Experimentally, unstrained TiO2 (anatase, I41/amd) has an electron mass of 1 m_e (smallest effective mass, slightly oxygen-deficient). When TiO2 (P42/nmc) (on the lattice of HfO2) is calculated with PBEsol+U, the electron effective mass is 0.79 electron masses.

When Ba2YNbO6 (Fm-3m) (+0.75% biaxial strain in the (001) plane) is calculated with GGA-PBEsol (remark: doubtful), the electron effective mass is 0.67 electron masses.

When rhombohedral LaYScAlO6 (R3) (+2.4% biaxial strain in the (10-10) plane) is calculated with r²SCAN (remark: doubtful), the electron effective mass is 3.63 electron masses.

We ran GGA-PBE on rhombohedral YInN2 (R-3m) and found that its electron effective mass is 0.18 electron masses.